DFT results

r²SCAN with a full core hole run on low-density amorphous InGaZnO4 (5.24 g/cm³), O atom (neighbours Ga at 1.87 Å (which has 4 O), Ga at 1.91 Å (5 O), In at 2.14 Å (4 O); 3.65 Å from the defect) at an O vacancy (charge 0; the missing O was bonded to 2 In and 2 Zn; nearest metals In at 2.1 Å, In at 2.1 Å, Zn at 2.5 Å, Zn at 2.6 Å and Ga at 3.7 Å), broadened by 1 eV, energy scale aligned to the experimental peak of ZnO (remark: not checked against measurements; a learned potential made the glass; includes a lasting rearrangement of the glass) finished: σ_peak (O K-edge absorption, 1st of 2 peaks) = 0.95 Mb, maximum cross-section σ_max of O K-edge absorption peak 2 of 2 = 1.24 Mb
ωB97M-V//r²SCAN+rVV10 run on H-terminated Si(111) with one H per top-layer Si atom, etch step (*Si)SiH(OH)2 + H2O(g) → *SiH + SiH(OH)3(g) (H2O breaking the last Si-Si back bond), 1.15 nm² surface cell (remark: r2SCAN+rVV10 missed its lab check on barriers) finished: activation barrier relative to the adsorbed state = 1.33 eV, apparent activation barrier relative to the separated reactants = 0.94 eV, reverse activation barrier relative to the adsorbed products = 2.09 eV
r²SCAN+rVV10 run on clean (110) surface of Mo, reaction ZnEt2 → ZnEt* + Et* (dissociative adsorption), 1.12 nm² surface cell finished: zero-point energy correction to the adsorption energy before reaction = -0.04 eV, ZPE(product) − ZPE(separated reactants) = -0.06 eV
r2SCAN meta-GGA run on α-quartz SiO2 (P3221), Ag in an interstitial position (Ag_i), overall spin moment 1 μB when the defect charge is 0, 0 μB when it is -1, metastable arrangement when it is 0 (remark: one charge is never the lowest (negative U); from an extrapolated curve; such barriers missed their lab check, and real ones can be far lower) finished: classical activation energy for hole capture at charge -1, from the CC diagram = 1.45 eV